First-principles data

PET-OMat-S+D3(BJ) (machine-learned potential) run on MgAl2Se4 [I-42m] finished: average volume per atom = 24 A^3/atom
HSE06 run on TaNiSi [F-43m], -1% biaxial strain in the (001) plane (remark: without LO-TO splitting) finished: highest optical phonon frequency at Γ = 324 cm-1